lanthanum interstitial in amorphous AlN, charge state +2, ground-state site in each structural model, averaged over models | r2SCAN (remark: this method missed its lab check; a learned potential made the glass; charge or spin leaves the guest in some cells) | NN distance around La 2.38 Å